crystal, symmetry, system, experimental value, method, result
rhombohedral TiBiSc₂O₆, R3, -, -, PBEsol, largest spin moment on one atom 0.295 μB
zinc-blende CdSe, F-43m, -0.5% uniaxial strain along [110], "unstrained CdSe (zincblende, F-43m): band gap = 1.67 eV", r2SCAN, computed band gap 1.1 eV
orthorhombic ordered Sn₀.₇₅Si₀.₂₅O₂, Cmmm, -, -, PBE, hole mass (harmonic mean over directions) 1.598 m_e
TiAuCu2, P4/mmm, -, -, PBEsol, net moment 0.1 μB per atom
Hf5NiSn3, P63/mcm, -, -, PBE, lattice constant a 8.576 Å; lattice constant c 5.803 Å
trigonal IrCuAl₃, P3m1, under biaxial strain of -2.4% in the (101̄0) plane, -, PET-MAD-S 1.6 (machine-learned potential), volume 15 Å³ per atom
Cd2MgS3, P3m1, -, -, PET-OMat-S (machine-learned potential), volume 25 Å³ per atom
CaC2-type lutetium dicarbide, I4/mmm, -, "band gap = 0 eV (a metal, no gap)", LDA, computed band gap 0.0 eV
rhombohedral TiTa₂NbCo₈, R3m, -1.6% uniaxial strain parallel to [0001], -, MACE-MPA-0 (machine-learned potential), volume 13 Å³ per atom
rhombohedral LiInO₂ (lithium indium oxide), R3̄m, -, -, PBEsol, lowest optical phonon at the zone centre (negative if imaginary) -121.2 cm⁻¹
rhombohedral ordered Mg₀.₇₅Zn₀.₂₅O, R3̄m, -, -, PBE+D3(BJ), computed smallest direct gap 3.357 eV
rhombohedral TiSiC₂, R3m, -, -, r2SCAN, bulk modulus 191 GPa